Calculated properties

At the r2SCAN on r2SCAN+rVV10 geometries level, the adsorbed product of the step O-H* + Hf(NEtMe)4 → O-Hf(NEtMe)3* + HNEtMe on OH-terminated m-HfO$_{2}$($\bar{1}$11) (terminal OH: 2.3 nm⁻², bridging OH: 2.3 nm⁻²) (surface coverage 0.76 nm⁻²) (remark: the product may have lower forms) shows a shift of the vacuum level by the adsorbate (relative to the adsorbate-free surface) of -0.63 eV.
At the r2SCAN on r2SCAN+rVV10 geometries level, intact adsorbed Cr(CO)6 on bare Si(100), with buckled dimers (p(2×2)) (coverage 0.85 per nm²) shows a shift of the vacuum level by the adsorbate (relative to the adsorbate-free surface) of -0.05 eV.
At the r2SCAN on r2SCAN+rVV10 geometries level, reacted MoF6 (split into CH3F5Mo (with CH3 from the slab, with no bond to the surface) and F (on Si)) on amorphous SiO2 with 2.1 OSiMe3 and 2.1 OH per nm² (surface coverage 0.69 nm⁻²) (remark: one small patch, and a learned potential made the glass; the surface is metastable, as it has a lower form; other products may be lower) shows a shift of the vacuum level by the adsorbate (relative to the adsorbate-free surface) of 0.41 eV.
According to r2SCAN on r2SCAN+rVV10 geometries, intact adsorbed MgCp2 on a-Al$_{2}$O$_{3}$ (7.2 OH/nm²) (surface coverage 0.90 nm⁻²) (remark: one small patch, and a learned potential made the glass; the surface is metastable, as it has a lower form; partly dissociated, with a bond stretched by over 18%; a bond of the surface opens) has a shift of the vacuum level by the adsorbate (relative to the adsorbate-free surface) of 0.85 eV.